Calculated properties

We ran HISS on interstitial H near the HfO$_2$/InAs(001) interface, the InAs being In-terminated (7.1 Å into the InAs from interface 2, the lower cation-terminated (001) face of InAs against HfO2, bonded to 1 As at charge +1, bonded to 1 In at charge -1) (remark: one site in one model; a metastable level in HSE06; its depth differs with its charge; the same calculation in HSE06 missed its lab check) and found that its transition level above valence band of InAs (0/-1) is 0.55 eV.